Calculated properties

DFT-HSE06 gives rhombohedral BeZn₃S₄ in #160 a computed band-gap energy of 3.75 eV.
DFT-r2SCAN predicts that rhombohedral Co₁₁Tc₄Ge₅ in #166 has a computed band-gap energy of 0.00 eV.
DFT-HSE06 gives CaV3O7 in Pnma a computed band-gap energy of 3.88 eV.
DFT-HSE06 gives half-Heusler NbRuSb in F-43m a computed band-gap energy of 1.02 eV.